DFT results

MACE-MPA-0 (machine-learned potential) run on B2AsN in P-4m2, +1% biaxial strain in the (001) plane (remark: doubtful: it relaxed to a cell whose proportions differ from the given one's by over 8%) finished: V/N = 9.9 A^3/atom
PBEsol run on MgIn2GeO6 in R-3 finished: hole effective mass (harmonic mean over directions) = 1.743 mₑ, Hill shear modulus = 81.08 GPa, aggregate Young's modulus Y (VRH) = 203.2 GPa, stiffness matrix element C11 = 293.9 GPa, stiffness matrix element C12 = 114.7 GPa
HSE06 run on GaRh2CaSi in #107, P = 5 GPa finished: V/N = 16.7 A^3/atom
N12 run on KAgO2 in Pmmm finished: frequency of the lowest Γ-point optical mode (negative values denote imaginary frequencies) = 100.5 cm^-1
PBEsol run on PtCaAs in #187 finished: V/N = 20.8 A^3/atom
HSE06 run on Fe7Co in #225 (remark: doubtful) finished: stiffness matrix element C11 = -102.7 GPa, stiffness matrix element C12 = 292.7 GPa, stiffness matrix element C44 = -296.7 GPa
r2SCAN run on AlSc2YN4 in #166, P = 9 GPa finished: frequency of the lowest Γ-point optical mode (negative values denote imaginary frequencies) = 147.6 cm^-1
r2SCAN run on Ag3ScY in #63 finished: E_form = -0.28 eV atom⁻¹